Calculated properties

1. I41md NbAs(101) on I4/mmm SrGa4(101): r2SCAN+rVV10 work of separation per unit area 2.10 J/m², shortest distance across the interface 2.41 Å, contact potential difference Φ(NbAs) − Φ(SrGa4) 0.37 eV
2. Si3Ge(112) [diamond structure (110)] on top of praseodymium scandate (100): r2SCAN+rVV10 work of separation per unit area 1.96 J/m², shortest distance across the interface 1.71 Å, interfacial dipole energy 2.05 eV
3. titanium diantimonide (112) on top of CaZn2P2(0001): r2SCAN+rVV10 (remark: this method failed a lab check: work of separation) work of separation per unit area 0.75 J/m²
4. CuAu(101)/nickel disilicide (110): r2SCAN+rVV10 interface separation energy 2.49 J/m², W_ad (capped at 2γ_metal) 2.49 J/m², θ_c 39 deg, interface distance d_int 2.01 Å
5. cubic zinc sulfide (110) on top of silicon(110): r2SCAN+rVV10 work of separation per unit interface area 2.09 J/m², minimum film–substrate interatomic distance 2.25 Å, dipole at the interface -0.34 eV
6. vanadium nitride (100) on top of aluminum phosphide (100): r2SCAN+rVV10 (remark: this method failed a lab check: work of separation) work of separation per unit area 1.44 J/m²
7. lithium hydride (100) on top of ruthenium disulfide (100): r2SCAN+rVV10 work of separation per unit area 0.76 J/m², shortest distance across the interface 1.71 Å, interfacial dipole energy -1.28 eV
8. palladium monosilicide (011) on top of tungsten carbide (10-10): r2SCAN+rVV10 work of separation per unit area 2.65 J/m², shortest distance across the interface 1.83 Å, contact potential difference Φ(PdSi) − Φ(WC) -0.70 eV
9. AlTi4N3(0001) on top of cobalt digermanide (111): r2SCAN+rVV10 work of separation per unit area 3.97 J/m², shortest distance across the interface 2.42 Å, contact potential difference Φ(AlTi4N3) − Φ(CoGe2) 0.23 eV
10. OsAl2(001) on top of magnesium silicon arsenide (110): r2SCAN+rVV10 work of separation per unit area 1.62 J/m², shortest distance across the interface 2.41 Å, interfacial dipole energy -1.06 eV
11. tin(100) on top of MgAs4(101): r2SCAN+rVV10 (remark: this method failed a lab check: work of separation) work of separation per unit area 0.73 J/m²
12. chromium(110)/nickel germanide (011): r2SCAN+rVV10 interface separation energy 3.30 J/m², W_ad (capped at 2γ_metal) 3.30 J/m², θ_c 87 deg, interface distance d_int 1.91 Å